Simulation summary

Calculations on the aqueous cleavage of the Si-Si bond of Si(SiH3)F2-SiH3 (a cluster model of silicon) by OH⁻ (6 further explicit waters, etchant at 1 mol/L, associative path) with LC-ωPBE-D3(BJ)/SMD//B3LYP-D4 (remark: this method missed its lab check; the change with temperature is unreliable; the vibrations don't confirm a saddle) yield a log10 of the Eyring rate per bond in s⁻¹ (80 °C, 1 mol/L of etchant) of 4.4. Calculations on the attack of H2O2 on the Si-N bond of the silicon nitride model cluster SiF3-N(SiH3)2 in aqueous solution, cleaving it with the O-O bond of H2O2 preserved (with 3 extra explicit water molecules and 1 M etchant, via an associative route) with PBE0-D3(BJ)/SMD//B3LYP-D4 (remark: this method missed its lab check; the change with temperature is unreliable; ωB97M-V's Si-N barriers are far below those from measured etch rates) yield a log10 of the Eyring rate per bond in s⁻¹ (80 °C, 1 mol/L of etchant) of 3.2. Calculations on the aqueous cleavage of the Si-O bond of Si(OH)2-O in the ring Si(OH)2O(SiH2O)4 (a cluster model of SiO2) by HF with HCl (explicit solvation by 3 extra waters, 1 molar etchant in preassociated form, associative channel) with LC-ωPBE-D3(BJ)/SMD//B3LYP-D4 (remark: this method missed its lab check; the change with temperature is unreliable) yield a log10 of the Eyring rate per bond in s⁻¹ (80 °C, 1 mol/L of preassociated etchant) of 2.3. Calculations on HF2⁻/NH4⁺ attack on the Si–N bond of Si(OSiH3)(NH2)2–NHSiH3 (SiON cluster model) in water (explicit solvation by 3 extra waters, 1 molar etchant in preassociated form, associative channel) with LC-ωPBE-D3(BJ)/SMD//B3LYP-D4 (remark: this method missed its lab check; the change with temperature is unreliable; probably overstates the barrier, as another protonated group would leave first; another path, with a much lower barrier, may be taken instead; ωB97M-V's Si-N barriers are far below those from measured etch rates) yield a log10 of the Eyring rate per bond in s⁻¹ (80 °C, 1 mol/L of preassociated etchant) of 3.5. With r2SCAN-D4/SMD//B3LYP-D4, we obtain for the attack of aqueous HF on Ge(GeH3)(SiH3)2–H (molecular model of SiGe) with Ge–H bond rupture (direct mechanism with no adduct intermediate, 3 additional explicit waters, etchant concentration 1 mol/L) (remark: this method missed its lab check; the change with temperature is unreliable; ωB97M-V's barriers for Ge and SiGe are far above those from measured etch rates) a log10 of the Eyring rate per bond in s⁻¹ (80 °C, 1 mol/L of etchant) of -8.5. With LC-ωPBE-D3(BJ)/SMD//B3LYP-D4, we obtain for HF2⁻-induced splitting of Ge(OH)3-OGe(OH)3 (GeO2 model cluster) at its Ge–O bond under aqueous conditions (1 additional explicit water molecule(s), etchant 1 mol/L, associative pathway) (remark: this method missed its lab check; the change with temperature is unreliable; with so few waters the barrier may be far off) a log10 of the Eyring rate per bond in s⁻¹ (80 °C, 1 mol/L of etchant) of 7.1. With ωB97M-V/SMD//B3LYP-D4, we obtain for the aqueous cleavage of the Si-F bond of Si(OSiH3)3-F (a cluster model of fluorinated SiO2) by OH⁻ (with 3 extra explicit water molecules and 1 M etchant, via an associative route) (remark: this method missed its lab check; the change with temperature is unreliable; rough, as its top isn't a saddle) a log10 of the Eyring rate per bond in s⁻¹ (80 °C, 1 mol/L of etchant) of 5.2. Calculations on cleavage of the Si–C bond in Si(OH)3-CH3, a molecular model of low-k organosilicate glass, by the HF2⁻ ion in water (1 additional explicit water molecule(s), etchant 1 mol/L, associative pathway) with r2SCAN-D4/SMD//B3LYP-D4 (remark: this method missed its lab check; the change with temperature is unreliable; B3LYP-D4 and ωB97M-V disagree, so the saddle may be misplaced; with so few waters the barrier may be far off) yield a log10 of the Eyring rate per bond in s⁻¹ (80 °C, 1 mol/L of etchant) of -8.5. With ωB97M-V/C-PCM//B3LYP-D4, we obtain for the Ge(SiH3)3-H cluster modelling SiGe, with its Ge-H bond oxidized by H2O2 + HF in aqueous solution (3 extra explicit H2O, preassociated etchant at 1 mol/L, concerted oxidation) (remark: this method missed its lab check; the change with temperature is unreliable; B3LYP-D4 and ωB97M-V disagree, so the saddle may be misplaced; probably too high, as this functional overestimates saddles with a long O-O bond; ωB97M-V's barriers for Ge and SiGe are far above those from measured etch rates) a log10 of the Eyring rate per bond in s⁻¹ (80 °C, 1 mol/L of preassociated etchant) of -11.3. With ωB97M-V/C-PCM//B3LYP-D4, we obtain for the aqueous cleavage of the Si-C bond of Si(OH)3-CH2SiH3 (a cluster model of SiC or SiCO) by HF (6 further explicit waters, etchant at 1 mol/L, dissociative path) (remark: this method missed its lab check; the change with temperature is unreliable) a log10 of the Eyring rate per bond in s⁻¹ (80 °C, 1 mol/L of etchant) of -13.4. Calculations on aq. HO2⁻ oxidation of SiF3-SiH2OH (Si-Si bond, Si cluster model) (3 additional explicit water molecules, 1 M etchant, stepwise oxidation) with LC-ωPBE-D3(BJ)/SMD//B3LYP-D4 (remark: this method missed its lab check; the change with temperature is unreliable) yield a log10 of the Eyring rate per bond in s⁻¹ (80 °C, 1 mol/L of etchant) of 3.4. Calculations on Si–O bond scission in aqueous Si(GeH3)3-OH, a molecular model of SiGe, by H2O with the aid of H3PO4 (with 3 extra explicit water molecules and 1 M etchant, via an associative route) with ωB97M-V/C-PCM//B3LYP-D4 (remark: this method missed its lab check; the change with temperature is unreliable) yield a log10 of the Eyring rate per bond in s⁻¹ (80 °C, 1 mol/L of etchant) of -1.9 and a log10 of the Eyring rate per bond in s⁻¹ (160 °C, 1 mol/L of etchant) of -1.1.